Computed values

| Formula | Case | Method | Remark | C 1s binding energy shift from the defect-free crystal in the initial-state approximation, for one atom 2.4 Å from the defect centre (lower value of 2 site types at this distance) [eV] | Mean C 1s BE shift vs. defect-free bulk in the initial-state approximation (2 atoms 2.4 Å from the defect centre, higher-valued of 2 groups at this distance) [eV] | C 1s binding energy shift from the defect-free crystal in the initial-state approximation, for one atom 3.3 Å from the defect centre (lower value of 2 site types at this distance) [eV] | Mean C 1s BE shift vs. defect-free bulk in the initial-state approximation (4 atoms 3.3 Å from the defect centre, higher-valued of 2 groups at this distance) [eV] | Mean initial-state C 1s binding energy shift of 2 atoms at 4.0 Å from the defect centre, relative to the pristine crystal [eV] | C 1s EB(defective) − EB(pristine) in the initial-state picture for an atom 4.1 Å from the defect centre [eV] |
|---|---|---|---|---|---|---|---|---|---|
| 4H-SiC | Ga_Si–Cl_C pair, 4H host, complex of charge 0 spanning the Si site (4 C atoms 1.89–1.90 Å away) and the C site (4 Si atoms 1.88–1.90 Å away) | r²SCAN | such values missed their lab check | -0.22 | -0.14 | 0.01 | 0.41 | 0.40 | 0.01 |